Calculations on Be$_3$Ga$_7$AlI$_{16}$ (P1, No. 1) (gap: HSE06, wavelength: 589, thickness: 500) with r²SCAN+rVV10 with independent particles and HSE06's gap, at long wavelengths yield a long-wave refractive index by independent particles of 2.33 and a long-wave birefringence by independent particles of 0.042.